Calculated properties

Formula	Symmetry	System	Method	Remark	Result
MgNiSn2	Cmmm	(100) slab, thickness t = 9.2 Å	DFT (PBEsol)	doubtful	density of states within about 0.2 eV of the Fermi level 0.579 states/eV per atom
HgZn2Se3	Cc	(010) slab, thickness t = 12.3 Å	HSE06 hybrid DFT	-	ionization energy 6.12 eV
Hf3MoRu2	-	(110)-oriented slab, approx. thickness 11 Å, Fe instead of the outermost Ru	DFT (PBEsol)	-	mean distance to the nearest neighbour 2.703 Å; height between the outermost atoms 9.043 Å; distance from a replaced site to the nearest atom of the rest of the film 2.597 Å
K2MnSe2	Ibam	neutral K_i defect, supercell of 30 atoms	DFT (PBEsol)	not the ground state	largest shift of a host atom 0.539 Å
KLa2TaO6	C2/m	S_O defect (site 1 of 4), 1-in-24 replacement	SevenNet-0 (machine-learned potential)	-	substitution energy 4.05 eV
Fe6CrMo2Mn3	Immm	-	PBEsol+DMFT	-	calculated band gap 0.00 eV
Ti5TaN6	C2/m	-	HSE06 hybrid DFT	-	calculated band gap 0.00 eV
YAgZrS4	Imma	-	MS0	-	onset of strong absorption (10 per μm) 2.465 eV; reflectance at 589 nm 26.80 %; refractive index at 589 nm 3.128; extinction coefficient at 589 nm 0.234; refractive index at 193 nm 2.298; extinction coefficient at 193 nm 1.390
Hf2ZnC	Cmcm	-	DFT (PBEsol)	-	energy of formation -0.66 eV/atom
In4Ga2AsSb5	P3m1	neutral Ga-on-Sb antisite (site 4 of 5), 36-atom cell	HSE06 hybrid DFT	doubtful	calculated widest gap near the Fermi level 0.222 eV; calculated gap between filled and empty levels 0.000 eV
BiSeBr	P63mc	2D sheet, 1 monolayer	HSE06+D3	doubtful	electron affinity 4.80 eV
ScSnTe	P4/nmm	(001) surface, 8.8 Å film	r2SCAN+SOC	-	density of states within about 0.2 eV of the Fermi level 0.722 states/eV per atom